First-principles data

Compound; Symmetry; Theory; ΔHf [eV/atom]
tetragonal Ag8B8GdHg14LiSe32; P-4; r2SCAN+rVV10; -0.25
rhombohedral Ir3Ru; R-3m; r2SCAN; -0.02